First-principles data

[In(C2O4)(H2O)4]⁺(aq) + C2O4²⁻(aq) ⇌ [In(C2O4)2(H2O)2]⁻(aq) + 2 H2O, ligand, in any protonation state: oxalate | ωB97M-V/SMD//B3LYP-D4 with no outer waters (remark: this method missed its lab check; the method's mean absolute error on like measurements is 8.1 log units) | lg K for complex formation at 25 °C: 17.5 | standard Gibbs energy of reaction (ΔrG°) at 25 °C: -100.0 kJ mol⁻¹
a Ge vacancy near the interface of SiO2 on Si0.75Ge0.25(001) strained to Si, 2.1 Å into the Si0.75Ge0.25 from interface 1, at a site bonded to 1 Ge + 3 Si, Fermi level at the VBM of Si0.75Ge0.25, against Ge | HISS (remark: one site in one model; the defect moves or rebonds away from this site; includes a wider rearrangement of the stack; not checked against measurements) | defect formation energy in charge state 0: 2.22 eV
isolated Ir adatom on Rh(100) | RPBE (remark: the same calculation in r2SCAN+rVV10 missed its lab check on metal adatoms; functionals disagree on its spin) | adsorption energy referenced to the isolated gas-phase atom (negative if bound): -5.300 eV
Pca2₁ Hf0.5Zr0.5O2 with 3.12% Cd on cation sites, compensated by vacancies on 1.56% of O sites, zero external stress, one Zr16Hf15CdO63 SQS supercell, one domain, index 1 for the long axis and 3 for the polar axis, pointing along P relative to fluorite | r²SCAN+rVV10 (remark: not checked against measurements) | stiffness tensor element c44: 86 GPa | stiffness tensor element c55: 86 GPa | stiffness tensor element c66: 122 GPa
atom of oxygen adsorbed on SH- and H-functionalized Ge(100)-2×1 (one of each on every dimer, SH groups aligned on the same side of the row), adsorbate density 0.78 nm^-2 | RPBE-D3//r²SCAN+rVV10 (remark: not checked against measurements; a bond of the surface opens) | ΔE_ads (negative means binding): -5.16 eV | E(adsorbate/surface) − E(surface) − ½E(O2): -2.27 eV
Si (space group Fd-3m), interstitial N at the Frank partial of interstitial type, Burgers vector 1/3⟨111⟩, line along ⟨110⟩, fault plane (111), core structure: 5/7 ring, with every atom fourfold, one defect per 15.4 Å of line | HSE06 on r²SCAN geometries (remark: the same calculation in r2SCAN missed its lab check) | defect–dislocation binding energy at EF = EV + 0.19 eV, positive for attraction: 2.32 eV | defect–dislocation binding energy at EF = EV + 0.8 eV, positive for attraction: 2.36 eV
gaseous InCl3(PMe3), name: trichloro(trimethylphosphine)indium | ωB97M-V//ωB97X-D3(BJ) | Cl 3p character of the orbital vacated on vertical ionization: 45 % | P 3p character of the orbital vacated on vertical ionization: 33 % | C 2p character of the orbital vacated on vertical ionization: 7 % | H 1s character of the orbital vacated on vertical ionization: 6 % | P 3s character of the orbital vacated on vertical ionization: 5 % | √⟨r²⟩ of the orbital emptied upon vertical ionization: 2.5 angstrom
the gas-phase dissociative ionization e⁻ + RuCl3(NH2) → RuCl2(NH2)⁺ + Cl + 2 e⁻ | CCSD(T)//ωB97X-D3(BJ) (remark: not checked against measurements; some of this molecule's thresholds have a large triples correction) | reaction threshold energy from thermochemistry at 0 K: 11.26 eV